Computed values

r²SCAN+D3(BJ)-ATM gives the (3 1 1) surface of cubic Li2O [Fm-3m] (18.0 Å film) an ionization potential of 4.32 eV.
DFT (LDA) gives a free-standing 2D crystal of monoclinic SnPtS2Se2 [Cm] (2 layers) (remark: doubtful) an ionization potential of 5.32 eV.
r²SCAN+D3(BJ) predicts that the (1 1 0) surface of tetragonal Al2CS [I-42d] (7.1 Å film) has an ionization potential of 5.34 eV.
HISS predicts that the (0 0 1) surface of monoclinic LaSeO3F [P21/m] (6.7 Å film) has an ionization potential of 7.16 eV.
revTPSS gives the (11-20) surface of rhombohedral Ga4AlAs3Sb2 [R3m] (8.3 Å film) an ionization potential of 4.88 eV.
DFT-r2SCAN gives the (0 1 0) surface of orthorhombic Ga2AlPAs2 [Imm2] (17.8 Å film) an ionization potential of 5.41 eV.
DFT-PBEsol predicts that the (100) surface of Ga2AsSb [P21] (3.8 Å film) has an ionization potential of 4.46 eV.
DFT (LDA) predicts that the (010) surface of BaMgF4 [Cmcm] (14.4 Å film) has an ionization potential of 8.51 eV.
DFT-HSE06 predicts that the (11-20) surface of hexagonal LaLuO3 [P63/mmc] (5.7 Å film) has an ionization potential of 4.99 eV.
DFT-r2SCAN gives the (0 0 1) surface of orthorhombic Ca2BN2F [Pnma] (9.9 Å film) an ionization potential of 4.54 eV.
DFT-r2SCAN predicts that a free-standing 2D crystal of HfSnPtS6 has an ionization potential of 6.89 eV.
DFT-r2SCAN gives the (1 0 0) surface of orthorhombic MgGaNO [Pca21] (14.0 Å film) an ionization potential of 5.14 eV.